HSE06 gives ordered Hf0.75Zr0.25IrSb (P-42m, #111) a formation energy from the elements of -0.85 eV/atom.
PET-OMat-S (machine-learned potential) predicts that Zr6RuSe2 (P-62m, #189) has a formation energy from the elements of -0.69 eV/atom.
mBEEF gives HfSnO4 (I41/amd) (remark: doubtful: it includes the strain energy of another functional's geometry) a formation energy from the elements of -2.54 eV/atom.
PET-OMat-S (machine-learned potential) predicts that Pt3Au (P4/mmm, #123) has a formation energy from the elements of 0.02 eV/atom.
MS2 gives RhGa4Al (I4/mcm) (remark: doubtful: it includes the strain energy of another functional's geometry) a formation energy from the elements of -0.39 eV/atom.
PBEsol gives TiPt7 (I4/mmm, #139) a formation energy from the elements of -0.49 eV/atom.
HSE06 gives Nb5Bi (Cmmm) (remark: doubtful: it includes the strain energy of another functional's geometry) a formation energy from the elements of -0.03 eV/atom.
r2SCAN predicts that Mn2Cr3AlSe8 (R-3m) has a formation energy from the elements of -0.92 eV/atom.